Relaxed structures from a DFT study of S on Si's site at the perfect screw dislocation in Si (Fd-3m)

They can include metastable forms and reference structures, such as a clean host or a free molecule. Learned potentials proposed many of the starting structures, and made any amorphous part.

The defect in the dipole's cell (SSi575), relaxed in r2SCAN:
576
Lattice="20.3435 -18.8596 1.9249 19.8426 18.8596 -1.9245 0 0 15.3992" pbc="T T T"
Si 28.892 9.809 -0.938
Si 13.272 8.998 -0.695
Si 26.663 9.054 -0.707
Si 13.275 6.635 -0.632
Si 15.5 9.783 -0.553
Si 24.412 13.005 -0.561
Si 17.765 5.881 -0.462
Si 24.445 5.919 -0.516
Si 19.974 9.039 -0.487
Si 22.196 9.841 -0.524
Si 15.494 12.141 -0.515
Si 22.188 12.2 -0.472
Si 19.985 6.683 -0.445
Si 17.716 12.938 -0.436
Si 17.795 3.526 -0.323
Si 17.686 15.292 -0.29
Si 19.904 16.105 -0.275
Si 13.572 -0.449 0.045
Si 15.736 0.37 -0.033
Si 39.047 0.375 0.035
Si 19.855 18.457 -0.027
Si 5.602 0.44 0.086
Si 28.824 0.459 0.348
Si 13.503 -2.809 0.356
Si 26.734 -2.72 0.385
Si 5.492 2.786 0.359
Si 34.528 3.462 0.414
Si 32.313 2.634 0.543
Si 11.319 -3.702 0.645
Si 7.723 3.514 0.603
Si 11.305 -6.022 0.724
Si 7.713 5.89 0.692
Si 29.11 -6.72 0.776
Si 30.019 6.655 0.872
Si 9.922 9.033 0.946
Si 30.022 9.018 0.937
Si 9.926 6.666 1.035
Si 9.054 -6.69 1.054
Si 31.348 -6.018 1.092
Si 31.254 -3.695 1.053
Si 27.785 5.943 1.212
Si 12.142 9.816 1.186
Si 12.207 2.685 1.342
Si 27.796 3.604 1.314
Si 14.407 5.861 1.337
Si 25.549 9.843 1.256
Si 25.546 12.209 1.313
Si 6.763 -2.666 1.386
Si 16.632 6.654 1.436
Si 23.33 6.702 1.417
Si 16.623 9.011 1.388
Si 23.321 9.06 1.384
Si 18.846 9.809 1.436
Si 14.368 12.934 1.395
Si 4.544 -3.491 1.513
Si 25.585 2.777 1.546
Si 14.425 3.499 1.485
Si 21.109 5.901 1.487
Si 18.835 12.165 1.482
Si 21.055 12.968 1.475
Si 33.441 -2.826 1.601
Si 10.288 -0.547 1.602
Si 18.921 2.737 1.636
Si 21.134 3.544 1.619
Si 21.025 15.322 1.618
Si 33.417 -0.475 1.879
Si 16.783 -0.429 1.949
Si 23.358 -0.389 1.916
Si 2.203 0.417 1.917
Si 12.406 0.36 1.878
Si 18.992 0.386 1.9
Si 25.531 0.423 1.86
Si 6.68 -0.339 2.033
Si 35.663 0.336 1.951
Si 19.152 -16.133 2.199
Si 21.364 -15.318 2.211
Si 21.274 -3.544 2.191
Si 16.828 -2.783 2.178
Si 23.488 -2.735 2.222
Si 21.339 -12.965 2.335
Si 19.081 -6.704 2.329
Si 21.299 -5.899 2.331
Si 14.617 -3.589 2.286
Si 27.819 -3.627 2.329
Si 35.644 2.687 2.294
Si 4.371 3.582 2.285
Si 16.88 -12.226 2.383
Si 23.556 -12.167 2.402
Si 16.872 -9.867 2.427
Si 23.543 -9.816 2.426
Si 19.093 -9.061 2.377
Si 14.628 -5.945 2.419
Si 14.658 -13.033 2.481
Si 25.723 -6.682 2.465
S 29.863 -2.97 2.535
Si 10.154 -2.772 2.512
Si 12.412 -9.097 2.633
Si 25.758 -9.021 2.551
Si 12.414 -6.746 2.635
Si 27.945 -5.944 2.621
Si 8.818 2.872 2.649
Si 31.167 3.458 2.594
Si 31.156 5.828 2.72
Si 28.962 0.353 2.941
Si 8.714 0.566 2.93
Si 28.894 9.822 2.914
Si 7.934 -5.87 3.045
Si 11.06 5.861 3.027
Si 32.475 -6.673 3.096
Si 28.966 2.718 3.148
Si 13.267 9.029 3.144
Si 7.947 -3.499 3.161
Si 11.064 3.493 3.173
Si 13.279 6.66 3.217
Si 26.673 6.698 3.175
Si 26.667 9.059 3.157
Si 24.448 5.92 3.338
Si 15.499 9.797 3.293
Si 22.194 9.835 3.321
Si 15.49 12.154 3.33
Si 24.409 12.996 3.275
Si 17.759 5.873 3.383
Si 19.98 6.677 3.399
Si 19.971 9.034 3.358
Si 22.187 12.193 3.372
Si 17.713 12.947 3.414
Si 34.674 -3.571 3.49
Si 3.393 -2.719 3.494
Si 15.566 2.705 3.466
Si 17.784 3.516 3.521
Si 24.47 3.564 3.465
Si 36.902 -2.778 3.571
Si 22.256 2.761 3.563
Si 17.685 15.303 3.556
Si 19.901 16.11 3.577
Si 26.82 -0.38 3.713
Si 3.247 -0.378 3.831
Si 36.877 -0.424 3.814
Si 15.607 0.361 3.822
Si 22.304 0.409 3.825
Si 19.837 18.46 3.847
Si 13.382 -0.456 3.925
Si 20.109 -0.404 3.851
Si 5.412 0.439 3.903
Si 39.087 0.387 3.851
Si 32.512 0.359 3.964
Si 22.503 -16.091 4.107
Si 17.949 -3.571 4.115
Si 20.161 -2.757 4.087
Si 18.022 -15.358 4.157
Si 17.968 -5.926 4.248
Si 24.67 -3.507 4.19
Si 13.488 -2.802 4.204
Si 5.481 2.8 4.209
Si 18.002 -12.998 4.287
Si 24.699 -12.92 4.329
Si 20.223 -12.188 4.27
Si 20.215 -9.829 4.305
Si 22.437 -9.026 4.338
Si 15.751 -6.729 4.33
Si 22.429 -6.666 4.281
Si 26.919 -2.707 4.269
Si 34.524 3.486 4.285
Si 15.755 -9.087 4.368
Si 24.653 -5.866 4.364
Si 32.3 2.685 4.447
Si 13.54 -12.252 4.453
Si 26.923 -12.125 4.493
Si 13.537 -9.896 4.511
Si 26.925 -9.762 4.496
Si 11.257 -3.527 4.459
Si 30.557 -0.772 4.479
Si 7.665 3.698 4.486
Si 29.154 -6.584 4.625
Si 11.264 -5.903 4.559
Si 7.679 6.02 4.553
Si 29.156 -8.968 4.724
Si 30.026 6.641 4.709
Si 30.021 9.007 4.778
Si 9.931 9.071 4.779
Si 9.05 -6.672 4.911
Si 31.345 -5.65 4.881
Si 9.928 6.703 4.869
Si 27.816 5.858 5.048
Si 12.135 9.899 4.997
Si 31.422 -3.195 5.113
Si 27.84 3.476 5.149
Si 25.534 9.864 5.099
Si 6.772 -2.696 5.204
Si 12.216 2.654 5.217
Si 14.408 5.846 5.175
Si 16.624 9.009 5.231
Si 23.315 9.061 5.232
Si 25.531 12.22 5.164
Si 14.37 12.953 5.243
Si 4.551 -3.506 5.347
Si 14.434 3.48 5.335
Si 21.102 5.904 5.333
Si 16.632 6.649 5.282
Si 23.321 6.703 5.263
Si 18.848 9.808 5.282
Si 18.841 12.166 5.326
Si 21.063 12.971 5.321
Si 8.694 0.537 5.45
Si 25.603 2.763 5.384
Si 33.677 -2.713 5.466
Si 18.912 2.738 5.478
Si 21.126 3.548 5.461
Si 21.038 15.327 5.462
Si 6.577 -0.371 5.735
Si 16.781 -0.433 5.748
Si 23.485 -0.381 5.748
Si 18.972 0.385 5.721
Si 25.721 0.416 5.653
Si 33.75 -0.371 5.777
Si 2.202 0.415 5.816
Si 35.9 0.414 5.818
Si 12.302 0.327 5.871
Si 19.172 -16.122 6.039
Si 21.303 -3.533 6.034
Si 16.823 -2.784 6.015
Si 21.384 -15.313 6.053
Si 14.613 -3.594 6.129
Si 23.529 -2.726 6.066
Si 35.708 2.74 6.139
Si 4.364 3.575 6.139
Si 21.36 -12.956 6.181
Si 16.886 -12.211 6.236
Si 19.098 -9.05 6.23
Si 19.089 -6.694 6.182
Si 21.309 -5.889 6.183
Si 14.665 -13.016 6.343
Si 23.579 -12.151 6.251
Si 16.877 -9.854 6.279
Si 23.57 -9.795 6.276
Si 25.791 -6.645 6.329
Si 14.628 -5.949 6.258
Si 25.797 -9.006 6.401
Si 12.406 -6.735 6.435
Si 28.049 -3.489 6.368
Si 8.826 2.764 6.352
Si 12.407 -9.093 6.453
Si 28.017 -5.851 6.51
Si 10.159 -2.882 6.504
Si 31.132 3.487 6.486
Si 31.142 5.854 6.583
Si 10.268 -0.575 6.778
Si 28.892 9.81 6.756
Si 32.455 -6.559 6.884
Si 7.916 -5.865 6.902
Si 30.41 -0.522 6.903
Si 11.043 5.866 6.858
Si 13.266 9.025 6.948
Si 7.913 -3.499 7.039
Si 11.033 3.494 6.989
Si 13.272 6.655 7.035
Si 26.662 6.712 6.971
Si 26.659 9.063 6.976
Si 30.262 -2.827 7.053
Si 28.919 2.78 7.128
Si 15.498 9.789 7.135
Si 24.411 13.003 7.137
Si 17.764 5.881 7.233
Si 24.446 5.915 7.174
Si 19.985 6.683 7.25
Si 19.973 9.04 7.209
Si 22.196 9.842 7.172
Si 15.494 12.145 7.169
Si 22.187 12.2 7.226
Si 3.414 -2.723 7.335
Si 15.583 2.71 7.32
Si 24.465 3.558 7.299
Si 17.719 12.939 7.258
Si 34.748 -3.562 7.361
Si 36.95 -2.764 7.447
Si 22.249 2.761 7.399
Si 17.794 3.526 7.372
Si 17.719 15.293 7.414
Si 19.926 16.105 7.43
Si 22.298 0.408 7.621
Si 13.571 -0.451 7.741
Si 3.376 -0.379 7.689
Si 20.087 -0.403 7.672
Si 26.684 -0.364 7.714
Si 36.91 -0.417 7.726
Si 15.736 0.367 7.661
Si 32.468 0.361 7.67
Si 39.092 0.396 7.737
Si 19.869 18.457 7.681
Si 5.6 0.439 7.783
Si 20.161 -2.754 7.923
Si 22.496 -16.091 7.967
Si 18.068 -15.315 8.002
Si 17.945 -3.562 7.957
Si 18.029 -12.967 8.134
Si 20.245 -12.169 8.114
Si 22.438 -6.659 8.129
Si 17.962 -5.919 8.096
Si 24.649 -3.501 8.059
Si 13.499 -2.811 8.052
Si 28.772 0.587 8.085
Si 5.491 2.784 8.056
Si 34.548 3.494 8.122
Si 24.695 -12.928 8.188
Si 20.229 -9.816 8.151
Si 15.752 -9.08 8.219
Si 22.449 -9.014 8.185
Si 15.744 -6.723 8.181
Si 24.66 -5.858 8.212
Si 26.871 -2.692 8.185
Si 13.53 -12.227 8.307
Si 11.316 -3.702 8.341
Si 32.331 2.679 8.267
Si 7.722 3.509 8.3
Si 26.91 -12.125 8.39
Si 13.525 -9.864 8.359
Si 26.912 -9.774 8.375
Si 11.304 -6.022 8.421
Si 7.713 5.883 8.388
Si 29.149 -6.661 8.502
Si 29.146 -9.024 8.588
Si 30.018 6.674 8.571
Si 9.926 9.016 8.639
Si 30.023 9.031 8.636
Si 9.927 6.654 8.729
Si 9.053 -6.69 8.751
Si 31.366 -5.894 8.855
Si 27.763 6.017 8.898
Si 12.164 9.754 8.863
Si 31.375 -3.537 9.018
Si 12.206 2.684 9.034
Si 27.754 3.704 8.988
Si 14.405 5.862 9.012
Si 25.55 9.84 8.952
Si 25.545 12.206 9.011
Si 6.758 -2.669 9.086
Si 16.631 6.653 9.13
Si 23.33 6.7 9.11
Si 16.62 9.01 9.08
Si 23.32 9.059 9.08
Si 18.844 9.807 9.133
Si 14.381 12.912 9.093
Si 4.539 -3.493 9.213
Si 25.572 2.796 9.241
Si 14.424 3.5 9.171
Si 21.108 5.902 9.182
Si 18.832 12.163 9.181
Si 21.053 12.964 9.176
Si 33.599 -2.789 9.276
Si 10.287 -0.549 9.3
Si 18.919 2.739 9.331
Si 21.134 3.545 9.312
Si 21.023 15.317 9.332
Si 25.5 0.437 9.541
Si 16.783 -0.425 9.645
Si 23.336 -0.379 9.609
Si 33.526 -0.446 9.588
Si 2.212 0.414 9.622
Si 12.406 0.359 9.574
Si 18.992 0.388 9.592
Si 6.675 -0.343 9.732
Si 35.739 0.37 9.656
Si 19.174 -16.113 9.898
Si 21.382 -15.301 9.91
Si 21.273 -3.539 9.884
Si 16.826 -2.78 9.868
Si 23.483 -2.723 9.916
Si 21.356 -12.947 10.034
Si 19.085 -6.697 10.027
Si 21.303 -5.892 10.028
Si 14.615 -3.586 9.98
Si 35.672 2.713 9.994
Si 4.368 3.572 9.984
Si 16.893 -12.21 10.083
Si 23.573 -12.146 10.101
Si 16.879 -9.854 10.127
Si 23.568 -9.789 10.126
Si 19.099 -9.052 10.076
Si 14.628 -5.941 10.116
Si 14.671 -13.009 10.184
Si 25.787 -6.626 10.182
Si 28.037 -3.489 10.228
Si 10.154 -2.774 10.211
Si 12.414 -9.089 10.332
Si 25.786 -8.981 10.255
Si 12.414 -6.74 10.333
Si 8.815 2.864 10.347
Si 31.161 3.494 10.3
Si 28.023 -5.857 10.36
Si 31.156 5.856 10.423
Si 8.711 0.559 10.63
Si 28.784 0.592 10.564
Si 28.893 9.827 10.616
Si 7.934 -5.871 10.744
Si 11.061 5.845 10.722
Si 32.517 -6.762 10.767
Si 28.909 2.892 10.833
Si 13.285 8.976 10.833
Si 7.946 -3.501 10.86
Si 30.235 -2.748 10.899
Si 11.063 3.481 10.87
Si 13.288 6.623 10.909
Si 26.665 6.715 10.886
Si 26.663 9.072 10.864
Si 24.441 5.931 11.039
Si 15.502 9.78 10.995
Si 22.194 9.832 11.021
Si 15.493 12.138 11.034
Si 24.41 12.989 10.978
Si 17.756 5.874 11.081
Si 19.98 6.676 11.097
Si 19.969 9.033 11.058
Si 22.186 12.19 11.073
Si 17.711 12.938 11.118
Si 34.725 -3.594 11.181
Si 3.392 -2.726 11.202
Si 15.563 2.713 11.162
Si 17.784 3.517 11.219
Si 24.459 3.577 11.164
Si 36.933 -2.786 11.277
Si 22.248 2.769 11.263
Si 17.667 15.293 11.28
Si 19.886 16.102 11.292
Si 26.752 -0.332 11.423
Si 3.245 -0.385 11.539
Si 20.1 -0.399 11.549
Si 36.897 -0.433 11.524
Si 15.607 0.367 11.52
Si 22.292 0.419 11.524
Si 13.383 -0.454 11.624
Si 5.409 0.43 11.607
Si 32.507 0.362 11.604
Si 39.098 0.384 11.561
Si 19.83 18.452 11.559
Si 22.503 -16.095 11.809
Si 17.936 -3.567 11.807
Si 20.142 -2.753 11.772
Si 30.38 -0.539 11.844
Si 18.045 -15.339 11.857
Si 17.965 -5.922 11.944
Si 24.617 -3.493 11.899
Si 13.49 -2.8 11.902
Si 5.474 2.789 11.91
Si 18.014 -12.984 11.987
Si 24.691 -12.935 12.028
Si 20.233 -12.179 11.969
Si 20.22 -9.823 12.003
Si 22.441 -9.02 12.036
Si 15.749 -6.725 12.029
Si 22.428 -6.662 11.977
Si 26.834 -2.67 11.997
Si 34.527 3.489 11.977
Si 15.757 -9.081 12.067
Si 24.649 -5.854 12.06
Si 32.305 2.684 12.129
Si 13.543 -12.236 12.153
Si 26.912 -12.154 12.191
Si 13.539 -9.885 12.211
Si 26.908 -9.801 12.195
Si 11.259 -3.525 12.158
Si 7.659 3.679 12.187
Si 29.139 -6.694 12.344
Si 11.265 -5.9 12.259
Si 7.668 5.996 12.254
Si 29.137 -9.05 12.432
Si 30.021 6.651 12.414
Si 9.925 9.009 12.486
Si 30.02 9.014 12.481
Si 9.05 -6.669 12.612
Si 9.921 6.656 12.573
Si 31.393 -6.034 12.661
Si 31.417 -3.717 12.704
Si 12.16 9.742 12.725
Si 27.808 5.878 12.767
Si 25.536 9.861 12.812
Si 6.774 -2.7 12.907
Si 12.216 2.653 12.919
Si 27.822 3.503 12.883
Si 14.407 5.844 12.888
Si 16.624 9.004 12.937
Si 23.314 9.062 12.935
Si 25.532 12.217 12.87
Si 14.434 3.479 13.041
Si 21.1 5.906 13.036
Si 16.633 6.645 12.986
Si 23.32 6.705 12.969
Si 18.849 9.805 12.985
Si 18.84 12.163 13.03
Si 14.363 12.908 12.954
Si 21.062 12.968 13.023
Si 4.554 -3.511 13.052
Si 33.585 -2.818 13.098
Si 25.584 2.788 13.091
Si 8.694 0.532 13.152
Si 18.91 2.74 13.181
Si 21.124 3.551 13.166
Si 21.036 15.325 13.168
Si 33.663 -0.462 13.433
Si 6.577 -0.374 13.438
Si 18.972 0.388 13.425
Si 25.686 0.446 13.371
Si 16.779 -0.427 13.45
Si 23.458 -0.372 13.454
Si 2.196 0.407 13.523
Si 35.829 0.355 13.499
Si 12.304 0.327 13.572
Si 19.174 -16.126 13.742
Si 21.25 -3.536 13.726
Si 16.821 -2.78 13.715
Si 21.384 -15.318 13.756
Si 14.612 -3.592 13.83
Si 23.452 -2.721 13.75
Si 35.679 2.696 13.831
Si 4.357 3.564 13.841
Si 21.355 -12.963 13.882
Si 16.885 -12.213 13.935
Si 19.094 -9.054 13.927
Si 19.079 -6.698 13.879
Si 21.294 -5.892 13.875
Si 14.664 -13.015 14.042
Si 23.572 -12.162 13.951
Si 16.874 -9.857 13.978
Si 23.558 -9.808 13.974
Si 25.767 -6.67 14.018
Si 14.629 -5.947 13.959
Si 27.97 -3.521 14.013
Si 25.784 -9.03 14.096
Si 12.406 -6.732 14.137
Si 8.826 2.758 14.056
Si 12.407 -9.09 14.155
Si 27.989 -5.887 14.189
Si 10.164 -2.883 14.206
Si 31.125 3.468 14.171
Si 31.135 5.84 14.278
Si 30.369 -0.602 14.358
Si 30.228 -2.916 14.49
Si 10.271 -0.577 14.479
Si 32.508 -6.779 14.628
Si 7.917 -5.866 14.605
Si 11.043 5.855 14.572
Si 7.917 -3.499 14.741
Si 11.033 3.486 14.696
Si 26.668 6.698 14.701
Si 28.932 2.701 14.821
Si 3.413 -2.724 15.037
Si 15.583 2.713 15.028
Si 24.463 3.564 15.016
Si 34.63 -3.6 15.062
Si 22.248 2.763 15.107
Si 36.863 -2.793 15.153
Si 32.39 0.305 15.301
Si 22.296 0.41 15.337
Si 3.378 -0.38 15.392
Si 20.086 -0.402 15.38
Si 26.673 -0.37 15.409
Si 36.851 -0.443 15.422
Si 20.149 -2.754 15.632
Si 22.489 -16.1 15.671
Si 18.044 -15.345 15.7
Si 17.937 -3.563 15.662
Si 24.549 -3.535 15.711
Si 18.012 -12.991 15.833
Si 20.229 -12.188 15.814
Si 20.213 -9.834 15.85
Si 22.407 -6.681 15.821
Si 17.96 -5.921 15.797
Si 24.684 -12.942 15.888
Si 15.749 -9.085 15.919
Si 22.431 -9.035 15.882
Si 15.742 -6.726 15.882
Si 24.621 -5.888 15.893
Si 13.524 -12.237 16.006
Si 26.899 -12.146 16.089
Si 13.522 -9.871 16.059
Si 26.892 -9.801 16.07
Si 29.128 -9.069 16.278
